First-principles data

| formula | space group | system | functional | remark | step dipole moment per repeat unit (positive when it reduces the work function) [D] |
|---|---|---|---|---|---|
| Ir | Fm-3m | type-B ledge (close-packed, with a triangular microfacet as its riser) on the (111)-oriented surface, vicinal model: unreconstructed (221), single-height steps, terrace width = 7.8 Å | LDA on rescaled PBEsol geometries | such dipoles came out smaller than the few measured ones | 0.195 |